compound, system, theory, remark, result
unsupported 5-cation-layer (111) slab cleaved from ferroelectric o-ZrO2 (Pca21), "polar c axis, OH⁻ groups added to the positive face and H⁺ ions to the negative face, 2 of each per 46 Å² surface cell", r2SCAN+rVV10, the same calculation in HSE06 missed its lab check; sensitive to the arrangement of H; the k-mesh can miss a band edge, "ionisation energy (from the bulk band edge, polarization's positive face) 5.76 eV; ionisation energy (from the bulk band edge, polarization's negative face) 5.74 eV"
"free-standing Hf0.5Zr0.5O2 slab (parent phase: monoclinic P21/c, orientation: (110), cation layers: 8)", "hafnium planes alternating with zirconium planes, each surface having 3 oxygen atom(s) per 38 Å² cell replaced with 2 fluorine atoms apiece", r2SCAN+rVV10, the same calculation in HSE06 missed its lab check; the k-mesh can miss a band edge, "ionisation energy (from the bulk band edge, face with the higher vacuum level) 9.89 eV; ionisation energy (from the bulk band edge, face with the lower vacuum level) 9.72 eV"
"free-standing HfO2 slab (parent phase: monoclinic P21/c, orientation: (111), cation layers: 3)", "lattice relaxed parallel to the surface, original as-cut areas, both faces bare", r2SCAN+rVV10, the same calculation in HSE06 missed its lab check; the k-mesh can miss a band edge, "ionisation energy (from the bulk band edge, mean of both faces) 7.37 eV"